## amorphous Si₃N₄ terminated with 4.3 F atoms and 4.3 NH groups per nm², etch step (*N)2SiF2 + H(g) → (*N)SiF2• + *NH (H• breaking the Si-N back bond, from the N side; once the site has reacted with 1 HF), Si–F = 1.58/1.58 Å and Si–N = 1.72/1.74 Å for one Si of the site before scission of its 1.74 Å bond, 1.16 nm² supercell
transition-state theory on r²SCAN+rVV10 results
remark: this method missed its lab check on barriers; a lower path may exist; its edge-sharing tetrahedra may be unusually reactive; one patch of a glass that a learned potential made; one site of one small amorphous model; semilocal DFT tends to lower or remove radicals' barriers; the surface is metastable, as it has a lower form
log10 of the rate of crossing the barrier in s⁻¹ (from the gas at 1 Torr, per free site, 25 °C): -15.4
log10 of the rate of crossing the barrier in s⁻¹ (from the gas at 1 Torr, per free site, 250 °C): -6.7
log10 of the rate of crossing the barrier in s⁻¹ (from the gas at 1 Torr, per free site, 600 °C): -2.0
log10 of the rate constant of crossing the barrier in s⁻¹ (from the adsorbed state, 25 °C): -10.5

## a-InZnO (In:Zn = 1:1), O atom (bonded to 3 In and 1 Zn at 2.02 to 2.39 Å), defect-free, melt-quenched sample 7
LAK on r²SCAN geometries results
remark: such values missed their lab check; a learned potential made the glass
quadrupole coupling C_Q of ¹⁷O: -2.30 MHz

## the reaction Ni(CH2CHCH2)2* → Ni(CH2CHCH2)(CH2CHCH)* + H* on Al/Ni-terminated NiAl(110) precovered with 2.1 CH2CHCH2 per nm², 0.94 nm² cell
RPBE//rev-vdW-DF2 results
remark: any barrier to entering the layer is left out
energy of the transition state relative to the gas-phase reactant: 1.60 eV

## substitutional Sn (on Si) at the (113) twin interface in Strukturbericht C54 TiSi₂, 1.4 at./nm² of solute, a < b < c
RPBE results
remark: not checked against measurements
segregation energy from the same sort of site in bulk TiSi2 (negative if bound) (most stable site): -1.02 eV

## monoclinic P21/c ZrO₂ co-doped with Mg (6.25%) and Mo (6.25%) on the cation sublattice, stress-free, Zr₂₈Mg₂Mo₂O₆₄ SQS supercell, one configuration
HSE06 results
remark: not checked against measurements
shortest edge of the pseudocubic cell: 5.128 Å
middle edge of the pseudocubic cell: 5.168 Å
longest edge of the pseudocubic cell: 5.317 Å

## 4H-carborundum, N-on-C substitution next to a Ti-on-Si substitution, 4H polytype, charge 0, spin 1/2, on the hexagonal site of C and the quasi-cubic site of Si, about Cs symmetry, nucleus: Si with 1 N at 1.83 Å and 3 C at 1.86 to 1.89 Å, 3.0 Å from the atom with the most spin
HSE06 results
remark: the isotropic part lacks core polarization
isotropic ²⁹Si hyperfine coupling a: -23.4 MHz
axial ²⁹Si hyperfine coupling b (A∥ = a + 2b): -0.51 MHz

## NH₃* → NH₂* + H* on Ru(0001) at a precoverage of 1.3 COD per nm², 1.59 nm² cell, cod: 1,5-cyclooctadiene
RPBE//rev-vdW-DF2 results
remark: any barrier to entering the layer is left out
energy of the transition state relative to the gas-phase reactant: 0.90 eV

## AlN (aluminium nitride), Ca-on-Al substitution next to an Y-on-Al substitution, charge +1, spin 1, about Cs symmetry, nucleus: Y with 5 N at 2.13 to 2.96 Å, part of the defect, 4.67 Å from the atom with the most spin
HSE06 results
net spin on the atom (in its Voronoi cell): 0.000 electrons
net p spin on the atom (in its PAW sphere): 0.001 electrons